First-principles data

SCAN0 run on CuZn3InS5 [P1], Cl substituting for S (site 2 of 10), 5% Cl (remark: doubtful) finished: computed widest gap in the density of states around EF = 1.638 eV
rVV10 run on I4 Li1 Sc1 [C2/m], two-dimensional crystal, 1L finished: valence band maximum below the vacuum level = 6.18 eV
PBEsol run on Mo1 Ta2 Ti1 [Immm], (010) surface plane, 4.6 Å thin film finished: vacuum work function = 4.58 eV
vdW-DF-cx run on corundum-type V2O3, (10-11) surface plane, 7.9 Å thin film (remark: doubtful) finished: vacuum work function = 4.24 eV; vs measured: V2O3 (R-3c): work function = 4.9 eV (photoemission spectroscopy)
PBEsol run on NiAl [P-3m1], In substituting for Al (next to 9 Al and 3 Ni), 1 in 27 (remark: doubtful) finished: spin polarization near EF = -24.16 %, maximum local spin moment = 0.475 Bohr magnetons
HSE06 run on Sb1 Sc2 Te1 [P63/mmc], (11-20) surface plane, 6.1 Å thin film (remark: doubtful: it includes the strain energy of another functional's geometry) finished: surface energy per unit area = 0.95 J/m^2
r2SCAN+SOC run on P6 Pt4 Sr1 [C2/c], silicon-on-phosphorus substitution (site 3 of 3), on 1 of 24 sublattice sites finished: ΔE_sub = 1.01 eV
HSE06 run on Sn4GeTe5 [R-3m], (11-20) surface, 6.6 Å film (remark: doubtful: it includes the strain energy of another functional's geometry) finished: surface energy per unit area = 0.37 J/m^2
r2SCAN+D3(BJ) run on Se1 Ta3 Te5 [Cm] finished: volume = 25.8 Å³/atom
PET-OMAD-S (machine-learned potential) run on ordered MgZr0.5Ti0.5 [P4mm] (remark: without LO-TO splitting) finished: ω_max(Γ) = 246 1/cm
MACE-MPA-0 (machine-learned potential) run on Ce1 Cs1 S2 [R-3m], (11-20) surface plane, 4.2 Å thin film finished: surface energy per unit area = 0.37 J/m^2
MACE-MPA-0 (machine-learned potential) run on Ca1 In7 Pd2 [I4/mmm], neutral calcium on the palladium site, pure-element reservoirs, 30-atom supercell finished: formation energy = 1.88 eV